Simulation summary

α-GeTe in R3m by AM05 → elastic constant C33 48.4 GPa, elastic constant C44 37.5 GPa, elastic constant C66 42.5 GPa
AlAgGe2O6 in C2/c, Al_{Ge}, in equilibrium with the phases into which the crystal would decompose by r²SCAN with HSE06 band edges (remark: further charges may be stable) → formation energy with Fermi level in mid gap 0.43 eV